| compound | symmetry | method | E_f [eV atom⁻¹] |
|---|---|---|---|
| Au3Ta | P4/mmm | mBEEF | -0.12 |
| MgMoTi2 | P4/mmm | GGA-PBEsol | -0.02 |